1. hexagonal VN (P-6m2), Pt diffusing by the vacancy mechanism, substitutional on the N site, paired with V_N: r2SCAN Bader charge of Pt (at the transition state) -1.03 e, magnetic moment of Pt (at the transition state) 0.03 μB, relaxation volume (at the transition state) 21.0 Å³, shortest Pt-V distance (at the transition state) 2.22 Å, shortest Pt-N distance (at the transition state) 2.37 Å
2. bare Rh(111), Pt atom (in C8H13Pt; bonded to 7 C) of the adsorbed product of the step Pt(MeCp)Me3 → Pt(MeCp)Me2* + Me*, coverage 1.01 per nm²: r2SCAN on r2SCAN+rVV10 geometries (remark: the product may have lower forms) Bader charge of Pt (ground state) 0.37 e, local spin moment of Pt (ground state) 0.40 μB
3. cubic ScAl (Pm-3m), Pt diffusing by the vacancy mechanism, substitutional on the Sc site, paired with V_Sc: r2SCAN Bader charge of Pt (at the transition state) -2.75 e, magnetic moment of Pt (at the transition state) 0 μB, relaxation volume (at the transition state) -10.4 Å³, shortest Pt-Sc distance (at the transition state) 2.62 Å, shortest Pt-Al distance (at the transition state) 2.74 Å